Simulation summary

## SnCoGe (F-43m)
LAK results
density of states within about 0.4 eV of the Fermi level: 0.634 states/eV per atom
energy of mixing from CoSn2 and CoGe2 in the Fm-3m structure: 48.95 meV/atom

## La$_{3}$SbBiAs (C2/c), at p = 2 GPa
DFT (r2SCAN) results
density of states within about 0.4 eV of the Fermi level: 0.130 states/eV per atom

## Co3NiCu8 (P-3m1)
DFT (PBEsol) results
density of states within about 0.4 eV of the Fermi level: 0.799 states/eV per atom
spin polarisation near the Fermi level: -48.71 %
shear modulus (Hill average): 76.57 GPa
Young's modulus (Hill average): 202.3 GPa
elastic constant C11: 331.2 GPa
elastic constant C12: 144.9 GPa

## NiCu5 (C2/m)
mBEEF results
density of states within about 0.4 eV of the Fermi level: 0.427 states/eV per atom

## Zr4S2Se5Te (P3m1), on the lattice of Sn4S2Se5Te
DFT (r2SCAN) results
density of states within about 0.4 eV of the Fermi level: 0.197 states/eV per atom

## In4BiSb3 (I4mm)
DFT (PBEsol) results
density of states within about 0.4 eV of the Fermi level: 0.358 states/eV per atom
highest zone-centre vibration of the computed cell: 141.5 cm⁻¹
energy of mixing from InBi and InSb in the P4/nmm structure: 2.440 meV/atom

## rock salt ZrN (Fm-3m)
DFT (PBEsol) results
density of states within about 0.4 eV of the Fermi level: 0.307 states/eV per atom
shear modulus (Hill average): 157.5 GPa
Young's modulus (Hill average): 395.7 GPa
elastic constant C11: 593.7 GPa
elastic constant C12: 109.0 GPa
elastic constant C44: 117.2 GPa
experimental value: shear modulus = 160 GPa, Young's modulus = 510 GPa (fcc), C11 = 471 GPa (rock salt), C12 = 88 GPa (rock salt), C44 = 138 GPa (rock salt)

## VCr (Pm-3m)
WC results
density of states within about 0.4 eV of the Fermi level: 1.048 states/eV per atom

## InCr$_{2}$B$_{2}$ (Cmmm)
rVV10 results
density of states within about 0.4 eV of the Fermi level: 0.754 states/eV per atom

## RuFe$_{2}$Nb$_{9}$ (C2/m), under biaxial strain of +2% in the (001) plane
MS-B86bl results
density of states within about 0.4 eV of the Fermi level: 0.713 states/eV per atom

## BaAuSn3 (I4mm)
DFT (LDA) results
density of states within about 0.4 eV of the Fermi level: 0.285 states/eV per atom

## NdFeSi3 (Fmm2)
BEEF-vdW results
density of states within about 0.4 eV of the Fermi level: 0.987 states/eV per atom
spin polarisation near the Fermi level: 46.75 %
largest spin moment on one atom: 3.019 μB

## Ge$_{3}$TeSe$_{8}$ (R-3m), lattice fixed to that of Sn$_{3}$TeSe$_{8}$
DFT (LDA) results
density of states within about 0.4 eV of the Fermi level: 0.404 states/eV per atom

## NiCuO$_{2}$ (Pmmm)
optB88-vdW results
density of states within about 0.4 eV of the Fermi level: 0.419 states/eV per atom
largest spin moment on one atom: 1.304 μB

## Ga$_{3}$Sc$_{2}$La (P4/mmm)
DFT (PBEsol) results
density of states within about 0.4 eV of the Fermi level: 0.587 states/eV per atom
highest zone-centre vibration of the computed cell: 256.1 cm⁻¹

## Ta$_{3}$Ti$_{3}$C$_{2}$N$_{4}$ (P3m1), lattice fixed to that of Ti$_{3}$V$_{3}$C$_{2}$N$_{4}$
DFT (PBEsol) results
density of states within about 0.4 eV of the Fermi level: 0.326 states/eV per atom